| formula | space group | functional | result |
|---|---|---|---|
| Ca2Cu3AgGa4 | P-4m2 | DFT-r2SCAN | width of the hyperbolic frequency range 0.00 eV; average interband contribution to Im(ε) in the 800–2500 nm range 30 |
| Ba4 O12 Pt1 Ti3 | P3m1 | DFT-r2SCAN | electron effective mass 3.00 mₑ |
| B2 Mg2 Pt1 Rh5 | P4/mbm | DFT-r2SCAN | interband imaginary permittivity ε″ at 0.5 eV 39; interband imaginary permittivity ε″ at 0.75 eV 32; interband imaginary permittivity ε″ at 1 eV 35; interband imaginary permittivity ε″ at 1.25 eV 38; interband imaginary permittivity ε″ at 1.5 eV 29; interband imaginary permittivity ε″ at 2 eV 22 |
| Li4FePtO6 | C2 | r2SCAN+U | magnetic moment 0.3 μB/atom |